| Formula | Symmetry | Case | Functional | Remark | Result |
|---|---|---|---|---|---|
| gas-phase reaction SiI3OCH3 → SiIOCH3 + I2 | - | - | r2SCAN+rVV10//PBE0-D3(BJ) | the same calculation in ωB97M-V missed its lab check on main-group barriers; the saddle lies below the separated products | enthalpy barrier at 298 K for one step 265.0 kJ mol⁻¹ |
| rutile TiO2 | P42/mnm, No. 136 | substitutional W impurity at the Ti site, charge +1, spin 1/2, about D2h symmetry, nucleus: O with 2 Ti at 1.96 to 2.00 Å and 1 W at 1.98 Å, 1.98 Å from the atom with the most spin, mean of 4 alike | hybrid DFT (HSE06) | - | ¹⁷O A-tensor eigenvalue of smallest magnitude 9.30 MHz; intermediate-magnitude principal value of the ¹⁷O hyperfine tensor -9.66 MHz; largest-magnitude principal value of the ¹⁷O hyperfine tensor 9.99 MHz; core-polarisation term of the isotropic ¹⁷O HFCC 2.39 MHz |
| bare Ru(0001) slab | - | reaction HfCp(NMe2)3 → Hf(C5H5)(NMe2)2* + NMe2* (HfCp(NMe2)3 = (cyclopentadienyl)tris(dimethylamido)hafnium) at a full inhibitor layer of acetylacetone (enol) (bound by Hacac → C5H7O2* + ½ H2; 2.5 per nm²), less one molecule per cell,, 1.57 nm² slab cell, gas phase at 10 Pa | transition-state theory on rev-vdW-DF2//r2SCAN+rVV10 | not checked against measurements; from a constrained structure, not a true saddle; the product can fall back, so it assumes a further step that takes 1 s; with estimated vibrations | log10(r_net / s⁻¹) per site at 150 °C, competing reactions neglected -22.4; log10(r_net / s⁻¹) per site at 250 °C, competing reactions neglected -22.1; log10(r_net / s⁻¹) per site at 350 °C, competing reactions neglected -21.8 |
| CH3CCH adsorbed on Co/Si-terminated CoSi2(110) | - | - | rev-vdW-DF2 | this method missed its lab check | ΔE_ads (negative for stable adsorption) -2.52 eV; E_f (vs. CH4(g), H2(g)) 2.31 eV |
| gas-phase reaction Li(NEtMe) → Li(NHMe) + C2H4 | - | - | r2SCAN-D4//PBE0-D3(BJ) | not checked against measurements | ΔH_rxn at 298 K 95.9 kJ mol⁻¹ |
| the reaction CH3CH(CH3)NCH* → CH3CH(CH3)NC* + H* on Ni(111) | - | - | harmonic transition-state theory on r2SCAN+rVV10//rev-vdW-DF2 | the same calculation in rev-vdW-DF2 missed its lab check on barriers | log₁₀ of the forward rate constant k_f (s⁻¹) at 200 °C 6.8; log₁₀ of the forward rate constant k_f (s⁻¹) at 300 °C 8.1; log₁₀ of the forward rate constant k_f (s⁻¹) at 400 °C 8.9; 300 °C reverse rate constant per site at unit coverages, log10(k/s⁻¹) 5.9 |
| heavily niobium-doped SnO2 (P42/mnm) with 2.08% tin-site substitution (5.7×10²⁰ cm⁻³) | - | periodically repeated neutral dopants, lattice constants fixed at the undoped r2SCAN values, no SOC | LAK on r2SCAN geometries | not checked against measurements | theoretical undoped band-gap energy E_g0 2.185 eV |
| SiHMe3 adsorbed on dried amorphous SiO2, with strained, exposed Si and 1.4 free OH per nm² | - | coverage 0.69 per nm², reacted: split into SiC3H9 (on O) and H (on Si), 1 Si-H bond opened | RPBE-D3//r2SCAN+rVV10 | the same calculation in r2SCAN+rVV10 missed its lab check; one small patch, and a learned potential made the glass; the surface is metastable, as it has a lower form; other products may be lower | reactive adsorption energy relative to the gas-phase molecule (negative = exothermic) -2.81 eV |
| 2H-MoS2 | - | substitutional W impurity at the Mo site, 2H, expt. lattice, 0 charge state | DFT (r2SCAN) | such values missed their lab check, which had only other elements | mean initial-state S 2p binding energy shift of 6 atoms at 2.4 Å from the defect centre, relative to the pristine crystal 0.01 eV; mean initial-state Mo 3d binding energy shift of 6 atoms at 3.2 Å from the defect centre, relative to the pristine crystal -0.01 eV; mean initial-state S 2p binding energy shift of 3 atoms at 4.0 Å from the defect centre, relative to the pristine crystal 0.00 eV |
| gas-phase dissociative ionization e⁻ + nBu → CH3CH2CH2CH⁺ (rearranged) + H + 2 e⁻ | - | parent molecule: butyl radical | r2SCAN-D4//ωB97X-D3(BJ) | not checked against measurements | thermochemical onset at 0 K 10.73 eV |
| AlN(0001) with 75% OH and 25% H2O on the top-layer Al sites | - | surface O atom (bonded to H and Al, and to Hf of the adsorbate; donating an H bond to O; level with the adsorbate-free surface's top heavy atom; one of 3 alike) beside reacted HfCl4 (split into Cl3Hf (on O) and Cl (with no bond to the surface)), 1.00 nm⁻² coverage | r2SCAN ΔSCF on r2SCAN+rVV10 geometries | its lab check passed, but had no case like this; the slab has an unscreened polarization field; the surface is metastable, as it has a lower form; the slab's own field lowers the top's lines by roughly 0.55 eV against the substrate's; other products may be lower | oxygen 1s ionisation energy referred to the adsorbate-free surface's vacuum level after calibration against a single measured line 536.71 eV |
| amorphous multicomponent oxide with In, Ga and Zn cations in a mole ratio of 1:4:1 | - | O atom (bonded to 2 In and 2 Zn at 2.00 to 2.25 Å), melt-quench model no. 2, without defects | LAK on r2SCAN geometries | such values missed their lab check; a learned potential made the glass | ¹⁷O quadrupolar coupling constant C_Q -2.92 MHz |
| pair of neutral Ca and Tl atoms in vacuum | - | most stable electronic state found within the spin-unrestricted approach | scalar-relativistic CCSD(T) | unlike r2SCAN's | net number of unpaired electrons at 0.5 Å 1; net number of unpaired electrons at 2.6 Å 1 |
| the transition state of the gas-phase reaction MoOF4 + SiCl(OSiH3)3 → MoOClF3 + SiF(OSiH3)3 | - | singlet path; second reactant: a molecular model of a chloride; surface modeled: silica | ωB97X-D3(BJ) | - | r(Si–F) for the bond being formed 1.94 Å; Mayer bond order of the forming Si-F bond 0.46 |
| zinc-blende SiGe | - | Ge vacancy defect, an ordered alloy, charge -1, spin 1/2, about Cs symmetry, nucleus: Si with 3 Ge at 2.42 to 2.47 Å, 3.33 Å from the atom with the most spin | hybrid DFT (HSE06) | a lower, rearranged state exists; the state is in doubt; the ground state is unsure; the isotropic part lacks core polarization | isotropic hyperfine interaction with the ²⁹Si nucleus -363 MHz; ²⁹Si anisotropic hyperfine parameter b (with A∥ = a + 2b) -18.6 MHz |
| SiCl4 on an initially clean, non-crystalline HfO2 surface | - | adsorbed as the whole molecule, 0.84 per square nanometre | r2SCAN+rVV10 | not checked against measurements; one small patch, and a learned potential made the glass; at best metastable, as a reacted form is lower in r2SCAN+rVV10 | binding energy to the surface (negative if bound) -1.58 eV |
| amorphous multicomponent oxide with In, Ga and Zn cations in a mole ratio of 5:1:6 | - | O atom (bonded to 3 In and 1 Zn; 3.46 Å from the defect) at an O vacancy holding two H (charge +2; as one H on metal and a hydroxyl; the missing O was bonded to 1 In, 1 Ga and 1 Zn; nearest metals Zn at 1.7 Å, Ga at 2.0 Å, In at 2.8 Å, Zn at 3.3 Å and Zn at 3.3 Å) | HSE06 on r2SCAN geometries | such values missed their lab check; a learned potential made the glass; the sign means little, as η is near 1 | ¹⁷O quadrupolar coupling constant C_Q 2.14 MHz |
| surface reaction CH2CHC* → CHCHC* + H* on the Ni-terminated δ-Ni2Si(100) surface (axes b < a < c) | - | - | rev-vdW-DF2 | - | carbon-hydrogen distance in the activated complex (bond being broken) 1.84 Å; absolute value of the transition-state imaginary frequency, frozen slab 685 cm⁻¹; transition-state net Bader charge of the adsorbate -1.26 e; ΔZPE‡ (forward) -0.15 eV |
| the Nb adatom on Si-terminated C40 NbSi2(10-10) | - | top atoms shifted to the lowest form found in the cut's own cell | RPBE | the same calculation in r2SCAN missed its lab check on pure metals' adatoms; its lowest form is Nb on Si's site plus Si adatom; a lower path may exist; may not be converged with the cell's size | diffusion barrier E_m along [010] 1.67 eV; activation energy for diffusion along [010] (formation + migration), stoichiometric crystal at 300 °C 3.01 eV; relative saddle energy (path ∥ [010], unreconstructed defect taken as zero) 1.20 eV |
| aqueous [Hf(C3H2O4)(OH)4]²⁻ ion | - | octahedral, singlet, ligand bound by 2 carboxyl O; ligand, in any protonation state: malonate | ωB97M-V/SMD//B3LYP-D4 with no outer waters | - | smallest Wiberg index between hafnium and a coordinated carboxyl oxygen 0.40; largest hafnium–carboxyl oxygen Wiberg bond order 0.42; minimum Hf–OH Wiberg bond order 0.68; highest Wiberg bond index (WBI) between Hf and a hydroxide ligand 0.77 |
| Si2N2O on Si(001) | - | Si dangling bond (backed by three Si, a centre of the Pb family) with added H near the interface, 0.9 Å into the Si from interface 1 | HISS | one site in one model; a lower structure may be missing; the same calculation in HSE06 missed its lab check | E(products) − E(reactants) for passivation by atom exchange with molecular H2, with ε_F at silicon midgap -1.05 eV |
| amorphous multicomponent oxide with In, Ga and Zn cations in a mole ratio of 10:1:1 | - | In atom (bonded to 6 O; 3.39 Å from the defect) at interstitial H (charge +1; as a hydroxyl; nearest metals In at 2.5 Å, In at 2.6 Å, Zn at 2.8 Å, In at 3.1 Å and Ga at 3.3 Å) | LAK on r2SCAN geometries | such values missed their lab check, which had only other elements; a learned potential made the glass | C_Q (e²qQ/h) of ¹¹⁵In 182 MHz |
| gas-phase ion-pair formation e⁻ + GeMe(NMe2) → Ge(NMe2)⁺ + CH3⁻ + e⁻ | - | - | PBE0-D3(BJ)//ωB97X-D3(BJ) | not checked against measurements | thermochemical onset at 0 K 9.22 eV |
| aqueous cleavage of the Hf-O bond of Hf(OH)3-OTi(OH)3 (a cluster model of doped or mixed HfO2) by HCl | - | reactants plus 3 explicit H2O, preformed etchant complex conc. 1 M, incoming group attaches to the metal first | ωB97M-V/SMD//B3LYP-D4 | this method missed its lab check; includes the metal's uptake of water; the metal may hold too few waters; forms with a further bridge, which can be much lower, were left out | G_rel of the reactant complex (RC) at 25 °C, with the infinitely separated reactants set to zero -91.6 kJ mol⁻¹; Gibbs free energy of the first transition state (Hf-Cl bond formation) relative to the separated reactants at 25 °C -55.7 kJ mol⁻¹; Gibbs free energy of the first intermediate (bond intact, new non-water ligand on the metal) relative to the separated reactants at 25 °C -89.8 kJ mol⁻¹; free energy of the hydrogen-transfer transition state TS2 with respect to the isolated reactants at 25 °C -42.8 kJ mol⁻¹; ΔG of the second intermediate vs. separated reactants (bond intact, new ligand other than H2O on the metal, 25 °C) -63.0 kJ mol⁻¹; free energy of the third transition state (Hf-O bond breaking) with respect to the isolated reactants at 25 °C -11.6 kJ mol⁻¹ |